Calculated properties

| crystal | symmetry | case | method | result |
|---|---|---|---|---|
| CdBe4S2Se3 | Imm2 | under uniaxial strain of +3% in the [010] direction | r2SCAN | lowest optical-branch frequency at the BZ center (negative for an imaginary mode) 51.33 1/cm; average electronic part of the relative permittivity 5.592; n_∞ (orientational average) 2.365 |
| In2SbAs | P3m1 | - | r2SCAN | lowest optical-branch frequency at the BZ center (negative for an imaginary mode) 35.65 1/cm; lattice thermal conductivity at 300 K, averaged over x, y and z 11.72 W/mK; κ_lat ⊥ c at 300 K 12.16 W/mK; κ_ph ∥ c at 300 K 10.83 W/mK; direction-averaged lattice contribution to the thermal conductivity at 300 K with every element isotopically pure 11.76 W/mK |
| Rb2LiAgThO4 | Cm | - | PBEsol | lowest optical-branch frequency at the BZ center (negative for an imaginary mode) 57.87 1/cm |
| Pt7Ni2 | P-31m | +2.4% biaxial strain in the (11-20) plane, other dimensions held | MEAM (force field) | lowest optical-branch frequency at the BZ center (negative for an imaginary mode) 65.20 1/cm |
| h-gallium telluride | - | under uniaxial strain of +1.2% in the [1-100] direction | r2SCAN+D3(BJ) | lowest optical-branch frequency at the BZ center (negative for an imaginary mode) 16.10 1/cm |
| LiAu2SbS4 | I-4 | at the lattice parameters of LiAg2SbS4 | r2SCAN | lowest optical-branch frequency at the BZ center (negative for an imaginary mode) -37.71 1/cm |
| Ca2SrCl6 | P-62m | at the lattice parameters of Ca2SrBr6 | PBEsol | lowest optical-branch frequency at the BZ center (negative for an imaginary mode) -106.7 1/cm |
| LuScV2O8 | I-4m2 | - | HSE06 | lowest optical-branch frequency at the BZ center (negative for an imaginary mode) 109.1 1/cm |
| Ba2Sr3Pd | Immm | -2.4% biaxial strain in the (001) plane | PET-OMAD-S (machine-learned potential) | lowest optical-branch frequency at the BZ center (negative for an imaginary mode) 26.44 1/cm |
| Pb2SnCdSe4 | Pm | - | PBEsol | lowest optical-branch frequency at the BZ center (negative for an imaginary mode) 20.37 1/cm |
| SnGe4Se4Te | R3m | +1.5% biaxial strain in the (0001) plane | SevenNet-l3i5 (machine-learned potential) | lowest optical-branch frequency at the BZ center (negative for an imaginary mode) 27.41 1/cm |
| VSi5C6 | P3m1 | - | PBEsol | lowest optical-branch frequency at the BZ center (negative for an imaginary mode) 102.4 1/cm |